Calculated properties

Calculations on hexafluorobutadiene adsorbed on bare Cu2O(111) (non-dissociative adsorption, θ = 0.81 nm⁻²) with RPBE-D3//r2SCAN+rVV10 (remark: not checked against measurements; the surface is metastable, as it has a lower form; a bond of the surface opens) yield an adsorption energy (negative if bound) of -2.03 eV.

With r2SCAN + spin-orbit coupling, we obtain for AlPd2 (space group Pnma, orthorhombic) (r2SCAN cell and atomic positions, with c > a > b) a ballistic conductance per area (across the (001) plane) of 0.633 ×10¹⁵ S/m², a ballistic conductance per area (across the (100) plane) of 0.451 ×10¹⁵ S/m², a ballistic conductance per area (across the (010) plane) of 0.604 ×10¹⁵ S/m², a ballistic conductance per area (across the (110) plane) of 0.560 ×10¹⁵ S/m², a ballistic conductance per area (across the (101) plane) of 0.509 ×10¹⁵ S/m² and a ballistic conductance per area (across the (011) plane) of 0.648 ×10¹⁵ S/m².

With DFT (PBEsol), we obtain for the rutile phase of TiO2 ((101) film strained 50% of the way to the lattice of RhO2, space group P21/c, the ideal rutile cell's axes, single domain at 0 K and fixed strain) (remark: the same calculation in r2SCAN+rVV10 missed its lab check; functionals disagree over twofold along one direction; undoped rutile TiO2 comes out much too soft) a mean static permittivity of 467, a static permittivity normal to the film of 770, a static permittivity along a of 382, a static permittivity along b of 266 and a static permittivity along c of 750.

With rev-vdW-DF2//r2SCAN+rVV10, we obtain for the reaction Ru(PhEt)(Et-chd) → Ru(PhEt)* + Et-chd (Ru(PhEt)(Et-chd) = (1-ethyl-1,4-cyclohexadiene)(ethylbenzene)ruthenium) on amorphous WO3 with an OH density of 4.1 nm⁻², as a model of native W oxide (1.46 nm² surface unit cell) (remark: not checked against measurements; its electronic state is in doubt; may be too low, as electrons probably enter the slab's coarsely sampled conduction band; one patch of a glass that a learned potential made) a reaction energy (from the separated reactants to the separated products) of 0.08 eV.

With r2SCAN-D4//ωB97X-D3(BJ), we obtain for the gas-phase dissociative ionization e⁻ + Ir(hfac)(CO)2 → Ir(hfac)(CO) + CO⁺ + 2 e⁻ (hfac: hexafluoroacetylacetonato) (remark: not checked against measurements) a thermochemical threshold energy at 0 K of 17.06 eV.

Calculations on the gas-phase reaction SiH(NMe2)3 + NH3 → Si(NH2)(NMe2)3 + H2 with CCSD(T)//PBE0-D3(BJ) (remark: not checked against measurements; the barrier from the reactants' complex may be much higher) yield an activation enthalpy at 298 K (one step, from separated reactants) of 173.1 kJ/mol.

With r2SCAN-D4//ωB97X-D3(BJ), we obtain for the gas-phase dissociative ionization e⁻ + Ti(NHMe)(OMe)3 → Ti(NHMe)(OMe)2⁺ + OCH3 + 2 e⁻ (remark: not checked against measurements) a thermochemical threshold energy at 0 K of 10.21 eV.

With HSE06 on r2SCAN+rVV10 geometries, we obtain for Ti-doped polar orthorhombic HfO2 (Pca2₁) with Ti on 6.25% of cation sites (Hf30Ti2O64 SQS supercell, one configuration, matched to the polar phase's (111) plane at +2% biaxial strain, own lowest-energy orientation) (remark: not checked against measurements) a highest filled level relative to the polar Pca21 film's (aligned at the anions) of 0.00 eV and a lowest empty level relative to the polar Pca21 film's (aligned at the anions) of 0.00 eV.